At the DFT-PBE level, BiYO2Te (I4mm, no. 107) shows a formation energy of -1.92 eV/atom. At the WC level, Hf2MoN3 (P-3m1, no. 164) shows a formation energy of -1.62 eV/atom. At the PBE+rVV10L level, WTi2ReS8 (P-6m2, no. 187) (remark: doubtful: it includes the strain energy of another functional's geometry) shows a formation energy of -0.91 eV/atom. According to SevenNet-0 (machine-learned potential), RuCuAl2 (P4/mmm, no. 123) has a formation energy of -0.58 eV/atom. According to DFT-PBEsol, Ba2NiCrO6 (P4/mmm, no. 123) has a formation energy of -2.01 eV/atom. According to BLYP, In3GaAlN5 (R3m, no. 160) (remark: doubtful: it includes the strain energy of another functional's geometry) has a formation energy of -0.32 eV/atom. At the DFT (LDA) level, SnGeGaSb3Se8 (Pm, no. 6) (remark: doubtful: it includes the strain energy of another functional's geometry) shows a formation energy of -0.20 eV/atom. At the PET-OMat-S (machine-learned potential) level, TiSiC2 (P63mc, no. 186) shows a formation energy of -0.08 eV/atom.